Computed values

At the TASK on r2SCAN geometries level, GaP (space group F-43m) doped with 7.7×10²⁰ cm⁻³ Sn occupying 3.12% of the Ga sublattice (periodic dopants in charge state q = 0, undoped lattice parameters from r2SCAN, w/o SOC) (remark: the same calculation in HSE06 missed its lab check) shows a theoretical ΔEg on doping (host-like band edges) of -0.081 eV. At the HSE06 on r2SCAN+rVV10 geometries level, a two-dimensional SiTe monolayer with the SnS-type lattice (undistorted form, cell fixed to the polar phase) (remark: not checked against measurements) shows a ΔE vs. the polar structure of 197.15 meV per 4-atom cell. According to B2GP-PLYP-D3(BJ)//ωB97X-D3(BJ), the gas-phase dissociative ionization e⁻ + ScCl2(OSiMe3) → ScCl2⁺ + OSiMe3 + 2 e⁻ (remark: not checked against measurements) has a thermochemical threshold Eth(0 K) of 13.12 eV. At the RPBE//rev-vdW-DF2 level, the reaction BH3* → BH2* + H* on Mo(321) precovered with 16.2 B per nm² (1.11 nm² cell) (remark: the barrier may be too high, as the path starts above the reactants' lowest state; the surface itself rearranges; the layer rearranges into a higher form than its reference, and a lower one may exist; the search may have missed a lower arrangement of the layer) shows an Ea from the adsorbed reactant of 0.67 eV, a reverse reaction barrier with respect to separately adsorbed products of 0.68 eV, an ETS − E(gas-phase reactant) of -1.52 eV and a change in apparent activation energy relative to the clean surface, both measured from the gas phase of 0.72 eV. According to TASK on r2SCAN geometries, substitutional Ge_(1−x)O_x (Fd-3m, x = 3.12%, [O] = 1.4×10²¹ cm⁻³) (periodic array of neutral dopants, at the undoped r2SCAN lattice, site symmetry mm2, no spin-orbit coupling, conduction band edge taken at L) (remark: not checked against measurements; the host is distorted throughout the cell; another form is close in energy, and other methods may prefer it; its carriers are neither clearly free nor bound; the conduction band edge is ill-defined) has a shift upon doping of the 4th-lowest conduction-band-edge sublevel of 0.400 eV and a relative spectral weight of the fourth-lowest level of the split CB edge of 16 %. At the r2SCAN meta-GGA level, V_P-mediated S_P diffusion in 3C-gallium phosphide (path: the lowest for long-range travel, charge -2) (remark: a rival form or path lies close; it may have changed its form; not checked against measurements) shows a migration energy at -2% biaxial strain in the (001) plane for the most favorable orientation of 2.985 eV. At the PBEsol on r2SCAN geometries level, palladium diffusing by the vacancy mechanism in OsAl [#221] (substituting for Al, as a complex with a vacant Al site) (remark: the same calculation in r2SCAN missed its lab check; a lower, disordered structure isn't counted; an upper bound) shows an Ea for diffusion at constant cv of 3.67 eV. At the RPBE//r2SCAN+rVV10 level, the etch step (*Si)(*SiH)2SiH + Br(g) → (*Si)(*SiH)2Si• + HBr(g) (Br• taking H) on Si(110) with a single hydrogen atom chemisorbed on each first-layer silicon atom (supercell cross-section 1.25 nm²) (remark: not checked against measurements) shows an energy required to desorb the volatile reaction product of 0.04 eV. According to RPBE on rescaled r2SCAN geometries, interstitial hydrogen (Hᵢ) diffusion in Nb₄N₃ [#139] (remark: not checked against measurements; a lower path may have been missed) has a 3D migration energy barrier Em without zero-point correction of 3.26 eV and a migration energy Em for three-dimensional diffusion including r2SCAN ZPE of 3.38 eV. According to rev-vdW-DF2 with HSE06 band edges, the point defect Si_Ga in GaAl₃P₄ [#215] (ordered alloy, elemental reference states for all atomic chemical potentials) (remark: not checked against measurements) has a defect formation enthalpy with the Fermi energy at midgap of 0.55 eV and a most stable charge state with the Fermi level at midgap of 1 e. At the ωB97X-D3(BJ) level, the transition state of the gas-phase ligand exchange Ni(CH3)Cl + Al(CH3)3 → Ni(CH3)2 + Al(CH3)2Cl (triplet path, step 2 of 2) shows a r(Al–Cl) for the bond made in the reaction of 2.15 Å and an aluminum-chlorine bond order from Mayer analysis for the bond that the reaction forms of 1.05. At the HSE06 on r2SCAN geometries level, an In atom (bonded to 5 O; 3.32 Å from the defect) at interstitial H (charge +1; as a hydroxyl; nearest metals In at 2.6 Å, Ga at 2.7 Å, In at 2.7 Å, In at 2.9 Å and In at 3.0 Å) in amorphous mixed oxide of indium, gallium and zinc in the atomic proportions 3:1:1 (remark: such values missed their lab check, which had only other elements; a learned potential made the glass) shows a ¹¹⁵In quadrupolar coupling constant C_Q of 171 MHz. At the HSE06 hybrid DFT level, interstitial Au in zinc-blende ZnS [F-43m] (in the lowest form on its migration path) (remark: not checked against measurements) shows a lowest of the three principal elastic dipole components, charge +1, Fermi level pinned to the VBM (positive = lattice dilation) of 11.7 eV, a middle principal elastic dipole moment at charge +1, Fermi level at VBM (sign convention: positive expands the crystal) of 13.7 eV and a largest elastic dipole eigenvalue at charge +1, Fermi energy at the valence-band maximum (positive if the lattice expands) of 16.1 eV. According to optB88-vdW//rev-vdW-DF2, the reaction Ni(Me-amd)* → Ni(CH3NC(CH3)NCH2)* + H* on Ni/Si-terminated NiSi(010) (axes b < a < c) (Me-amd: N,N'-dimethylacetamidinate) (remark: the same calculation in rev-vdW-DF2 missed its lab check) has an Ea from the adsorbed reactant of 1.24 eV. According to rev-vdW-DF2, dissociation of adsorbed SiH₄ into SiH₃* and H* on the Ru/Si-terminated (110) surface of CsCl-type RuSi at an O precoverage of 13.4 nm⁻² (cell cross-section 0.97 nm^2) (remark: this method missed its lab check on clean surfaces' barriers; the surface itself rearranges; the layer rearranges into a lower form than its reference; it may split as it lands; the layer has a lower arrangement that the search missed; counts from the reactant's rearranged layer; the top may be too high, as its layer is in a higher form than the reactant's; may include a further rebuilding of the surface; DFT didn't follow the whole path; an earlier saddle may be higher) has an Ea from the adsorbed reactant of 0.55 eV. According to r2SCAN meta-GGA, a Zn atom (neighbours O at 1.92, 1.96, 2.05 and 2.13 Å; nearest metal Zn at 2.59 Å; 3.98 Å from the defect) at interstitial H (charge +1; as a hydroxyl; nearest metals Zn at 2.3 Å, Zn at 2.4 Å, Ga at 2.5 Å, Zn at 2.6 Å and Ga at 2.7 Å) in amorphous mixed oxide of indium, gallium and zinc in the atomic proportions 1:3:6 (remark: such values missed their lab check; a learned potential made the glass; the sign means little, as η is near 1) has a ⁶⁷Zn quadrupolar coupling constant C_Q of 21.6 MHz and a quadrupolar asymmetry of 0.94. At the PBE0-D3(BJ)//ωB97X-D3(BJ) level, the homogeneous gas reaction in which PtH(CH₃)(CO)₂ and BH₃ swap ligands to yield PtH₂(CO)₂ and BH₂CH₃ (remark: not checked against measurements) shows an enthalpy of activation at 298 K (singlet pathway, from separated reactants) of -10.1 kJ mol⁻¹. At the harmonic transition-state theory on r2SCAN+rVV10//rev-vdW-DF2 level, H atom transfer from adsorbed CHOH to the Al-terminated Ni₂Al₃(101̄1) surface, leaving HCO* (remark: the same calculation in rev-vdW-DF2 missed its lab check on barriers) shows a log10 of the rate constant of the forward reaction in s⁻¹ at 200 °C of 7.0, a log10 of the rate constant of the forward reaction in s⁻¹ at 300 °C of 8.0, a log10 of the rate constant of the forward reaction in s⁻¹ at 400 °C of 8.7 and a log10 of the backward rate constant in site⁻¹ s⁻¹ at 300 °C and unit coverages of -8.0. According to transition-state theory on r2SCAN+rVV10, a single Ta adatom on 1.5% biaxially tensile-strained Au(111) (remark: not checked against measurements; the adatom is metastable, as it's lower once it enters or rearranges the surface; the prefactor is assumed, and may be tenfold off; only a scale, as the barrier is under 3 kT) has a per-path rate constant for adatom exchange with a surface atom at 250 °C of 7e+11 s⁻¹ and a per-path rate constant for adatom exchange with a surface atom at 400 °C of 1.7e+12 s⁻¹. According to r2SCAN meta-GGA, layered hexagonal phase of GaN containing lithium at 4.17% and hafnium at 8.33% of the cation sites, constrained to stay flat (zero stress, one Ga₄₂Hf₄Li₂N₄₈ special quasirandom structure (SQS)) (remark: not checked against measurements) has a lattice parameter a of 3.345 Å and a cell length c of 4.711 Å. At the LAK with a full core hole on r2SCAN geometries level, an O atom (neighbours Ga at 1.91 Å (which has 5 O), In at 2.09 Å (6 O), In at 2.11 Å (5 O)) in indium gallium oxide (amorphous, 1 In per 1 Ga) (undefected host, quenched structure no. 5, broadening width 1 eV, energies corrected to reproduce the experimental peak in ZnO) (remark: not checked against measurements; a learned potential made the glass) shows an O K-edge absorption cross section at the 1st of 2 peaks of 1.03 Mb and a peak absorption cross section at the oxygen K edge (2nd peak out of 2) of 0.88 Mb. According to r2SCAN+rVV10//rev-vdW-DF2, the reaction AlH(Me-amd)* → Al(Me-amd)* + H* on Ni(111) (Me-amd: N,N'-dimethylacetamidinate) (remark: this method puts whole depositions too far uphill) has a ΔEr (each adsorbed species calculated separately) of -0.57 eV. At the r2SCAN+rVV10 on rescaled r2SCAN geometries level, F bound to the Ti vacancy in Ti₅Si₃ (pentatitanium trisilicide) [#193] (most stable inequivalent Ti site, F coordinated by 5 Ti, vacancy formation included, μ_F from F₂ gas, μ_Ti from elemental Ti) (remark: not checked against measurements; a site further from the vacancy may bind it more) shows an energy of solution ΔE_sol (ZPE not included) of -1.27 eV and a heat of solution with the ZPE correction calculated in r2SCAN of -1.26 eV. At the HSE06 on r2SCAN geometries level, an O atom (bonded to 2 Ga and 1 Zn; 3.29 Å from the defect) at an O vacancy (charge +2; the missing O was bonded to 1 In, 1 Ga and 1 Zn; nearest metals In at 2.2 Å, Ga at 2.3 Å, Zn at 2.4 Å, Zn at 3.2 Å and Zn at 3.3 Å) in amorphous mixed oxide of indium, gallium and zinc in the atomic proportions 1:1:2 (remark: such values missed their lab check; a learned potential made the glass) shows a C_Q(¹⁷O) of 3.21 MHz. At the r2SCAN+rVV10 level, Al₀.₆₇Sc₀.₃₃N, layered hexagonal, buckling suppressed by constraint, Y dopant on 16.7% of cation sites (epitaxially strained to the (0001) plane of the wurtzite phase at -1% biaxial strain, single Al₂₄Sc₁₆Y₈N₄₈ SQS) shows a V per cation of 22.95 Å^3, a c/a lattice parameter ratio of 1.385 and a (σxx + σyy)/2 with z along the plane normal, tensile positive of -20.0 GPa. According to PBEsol on r2SCAN geometries, an extra Sb atom in organosilicate glass (SiCOH) with one methyl group to three Si (charge 0, mean over cells) (remark: not checked against measurements; the glass is a bond-switching model) has an Em for migration 10 Å away from the lowest-energy site of 2.03 eV. According to DD-RSH-CAM, the point defect C_Al in magnesium aluminate spinel (remark: a further charge may be stable; this method missed its lab check) has a lowest value of q among the stable charge states of -3 e. At the r2SCAN on HSE06 geometries level, Al on In's site next to Zn on In's site in bixbyite In2O3 [Ia-3] (charge 0, spin 1/2, on the In site with 6 O at a mean 2.18 Å and the In site with 6 O at a mean 2.19 Å, about C1 symmetry, nucleus: O with 1 Al at 1.91 Å and 2 In at 2.21 to 2.23 Å, 2.61 Å from the atom with the most spin) (remark: a lower, rearranged state exists; in a test radical the isotropic part was over 25% off the all-electron value) shows a ¹⁷O hyperfine coupling (Axx + Ayy + Azz)/3 of -23.0 MHz and an axial component of the ¹⁷O hyperfine tensor, (A∥ − A_iso)/2 of -21.7 MHz. At the DFT (PBEsol) level, the band of the O-H stretch of hydrogen-bonded OH bonded to Si (the highest in wavenumber of 3 such; one mode per cell) at the reacting site after the step O-H* + SiMe3(NEt2) → O-SiMe2(NEt2)* + CH4 on a-SiO₂ terminated by OH at an areal density of 4.1 nm⁻² (supercell cross-section 1.5 nm²) (remark: one small patch, and a learned potential made the glass; the product may have lower forms) shows a ⟨d⟩ of the stretching bonds of 1.007 Å. At the B3LYP-D4/C-PCM level, the aqueous cleavage of the Si-N bond of Si(CH3)2(NH2)-NHSiH3 (a cluster model of SiCN) by H3PO4 with H3O⁺ (3 further explicit waters, etchant at 1 mol/L, its parts already together, associative path) (remark: this method missed its lab check; the vibrations don't confirm a saddle; ωB97M-V's Si-N barriers are far below those from measured etch rates) shows a ΔG(lower → upper point) at T = 25 °C using the barrier-determining pair from ωB97M-V of 33.7 kJ mol⁻¹. At the PW6B95-D3(BJ)//ωB97X-D3(BJ) level, the product complex of the gas-phase abstraction Ti(N(CH3)2)3Cp + OH → Ti(CH3NCH2)(N(CH3)2)2Cp + H2O (doublet) (remark: not checked against measurements) shows a H_rel (298 K, separated reactants as zero) of -190.9 kJ mol⁻¹. According to LC-ωPBE-D3(BJ)/SMD//B3LYP-D4, the aqueous cleavage of the Si-O bond of Si(CH3)(OH)2-OSiH3 (a cluster model of a low-k organosilicate) by water (6 further explicit waters, in pure water, associative path) (remark: this method missed its lab check) has a largest free energy barrier at 25 °C measured from the reactants or any preceding minimum of 101.8 kJ mol⁻¹ and a log10 of the Eyring rate constant per bond (s⁻¹) in pure water at 25 °C of -5.0.